Computed values

MgCdZn4Te6 (P1) by HSE06 hybrid DFT → calculated largest gap near E_F 2.156 eV, calculated electronic gap between occupied and empty levels 2.156 eV
La2Pd4AuSb3 (C222), Bi substituting for Sb (4-fold site), 1 in 9 by MS0 → DOS within ~0.4 eV of E_F 0.436 states/eV per atom
intermetallic Ti2WAgAl8 (P4mm), substitutional cadmium impurity at the aluminum site (next to 8 Al and 4 W), site fraction 1/16 by MS2 (remark: doubtful: a missing or small moment may come from starting with too little spin, or none) → net magnetic moment of the simulation cell (spin only) 0.024 Bohr magnetons, highest spin magnetic moment among all atomic sites 0.006 Bohr magnetons
Zr3SSe3Te2 (Cm) by r2SCAN+D3(BJ) → mass per unit volume 5.428 g/cc, average nearest-neighbor distance ⟨d_NN⟩ 2.688 Å, unit-cell parameter a 14.26 Å, lattice parameter b 3.839 Å, lattice constant c 9.324 Å, angle β between the conventional lattice vectors a and c 106.9 °
In3GaAl4Sb3As5 (Pm) by r2SCAN50 → calculated E_g 3.14 eV
TaNi2Al3 (P4/mmm), (110) surface, 6.1 Å film by HISS+SOC → work function φ 4.64 eV
MoFeIr6 (P4/mmm), W substituting for Mo, 1 in 4 by MS1 (remark: not the ground state; doubtful: it includes the strain energy of another functional's geometry) → ΔE_sub -0.09 eV
CaAg2GeS4 (I222), (100) surface plane, film thickness 13.5 Å by HSE06 hybrid DFT → E_surf 0.29 J m-2